crystal  space group  system  theory  calculated band gap [eV]
tetragonal CaGeN  #129  +3% strain along the [001] axis, no transverse cell relaxation  HISS  0.00